DFT results

We ran r2SCAN+U+rVV10 on C3H4FeO5 [Pc] and found that its elastic constant C$_{11}$ is 35.3 GPa, its elastic constant C$_{12}$ is 13.7 GPa, its elastic constant C$_{13}$ is 17.4 GPa, its elastic constant C$_{22}$ is 39.4 GPa, its elastic constant C$_{23}$ is 17.1 GPa and its elastic constant C$_{33}$ is 41.4 GPa.

We ran r2SCAN on BaLaGaO4 [P21/m] (remark: elastically unstable) and found that its elastic constant C$_{44}$ is 15.8 GPa, its elastic constant C$_{55}$ is 34.5 GPa, its elastic constant C$_{66}$ is 0.0 GPa, its elastic constant C$_{15}$ is -25.3 GPa, its elastic constant C$_{25}$ is 1.7 GPa and its elastic constant C$_{35}$ is -18.2 GPa.

When AgF6Si [No. 2] is calculated with r2SCAN, the elastic constant C$_{11}$ is 76.1 GPa, the elastic constant C$_{12}$ is 6.2 GPa, the elastic constant C$_{13}$ is 30.8 GPa, the elastic constant C$_{22}$ is 50.1 GPa, the elastic constant C$_{23}$ is 24.5 GPa and the elastic constant C$_{33}$ is 78.2 GPa.

We ran r2SCAN on Sc$_{2}$FeAl$_{4}$Si$_{2}$ [I4/mmm] and found that its elastic constant C$_{11}$ is 180 GPa, its elastic constant C$_{12}$ is 59.2 GPa, its elastic constant C$_{13}$ is 59.4 GPa, its elastic constant C$_{33}$ is 214 GPa, its elastic constant C$_{44}$ is 60.5 GPa and its elastic constant C$_{66}$ is 71.5 GPa.

When TmAsSe [Pnma] is calculated with r2SCAN, the elastic constant C$_{44}$ is 91.7 GPa, the elastic constant C$_{55}$ is 43.7 GPa and the elastic constant C$_{66}$ is 43.8 GPa.

When TiMn$_{6}$Si$_{6}$ [P6/mmm] is calculated with r2SCAN, the elastic constant C$_{11}$ is 351 GPa, the elastic constant C$_{12}$ is 80.1 GPa, the elastic constant C$_{13}$ is 71.1 GPa, the elastic constant C$_{33}$ is 406 GPa and the elastic constant C$_{44}$ is 114 GPa.

When RhCu$_{7}$ [Fm$\bar{3}$m] is calculated with r2SCAN, the elastic constant C$_{11}$ is 213 GPa, the elastic constant C$_{12}$ is 157 GPa and the elastic constant C$_{44}$ is 89.5 GPa.

We ran r2SCAN on BiNiTe [Pmn2$_{1}$] and found that its elastic constant C$_{44}$ is 46.7 GPa, its elastic constant C$_{55}$ is 33.1 GPa and its elastic constant C$_{66}$ is 33.8 GPa.